Simulation summary

HfNb2VC4 (space group R3m), -1% biaxial strain in the (0001) plane by PBE => density of states within about 0.2 eV of the Fermi level 0.397 states/eV per atom, energy relative to the unstrained cell 3.989 meV/atom, mean in-plane stress, positive in tension -5.865 GPa
Mg3Cd3S4Se2 (space group Cm), [010]–[001] shear strain: +2.25% by PBEsol => mean distance to the nearest neighbour 2.642 Å, shortest distance from Se to its first shell of neighbours 2.700 Å, longest distance from Se to its first shell of neighbours 2.784 Å
sodium lanthanum titanate (NaLaTi2O6) (space group Fm-3m) by MACE-MPA-0 (machine-learned potential) => volume 11.9 Å³/atom
RuIrCo (space group Imm2) by PBE => net magnetic moment 0.27 μB/atom